Simulation summary

DFT-PBE gives tetragonal K3NaSe2 (space group P-4m2) an electron effective mass m* of 0.31 m_e.